Simulation summary

Within HSE06, an As vacancy with added NH near the interface of Al2O3 on cation-terminated In0.5Ga0.5As(001) (2.0 Å into the In0.5Ga0.5As from interface 1, the upper cation-terminated (001) face of In0.5Ga0.5As against Al2O3) (remark: one site in one model; one charge is only metastable; this method missed its lab check) is found to have a trap energy ET − EV for the +1/0 transition, with respect to the In0.5Ga0.5As valence band of 1.28 eV, a trap energy ET − EV for the +1/-1 transition, with respect to the In0.5Ga0.5As valence band of 1.04 eV and a trap energy ET − EV for the 0/-1 transition, with respect to the In0.5Ga0.5As valence band of 0.80 eV.